DFT results

* RbTlMnBr4 [P21/m]: r2SCAN+U+rVV10 magnitude of the Mn spin magnetic moment with spin-orbit coupling 4.38 μ_B
* Sr2CePuO6 [P21/c, monoclinic]: r2SCAN magnitude of the Pu spin magnetic moment with spin-orbit coupling 3.34 μ_B, total spin magnetization with SOC 3.83 μB per formula unit
* La2MnPt7P3 [I-4m2, tetragonal]: r2SCAN magnitude of the Mn spin magnetic moment with spin-orbit coupling 4.32 μ_B
* AuCrTe2 [R-3m, rhombohedral]: r2SCAN+rVV10 magnitude of the Cr spin magnetic moment with spin-orbit coupling 3.09 μ_B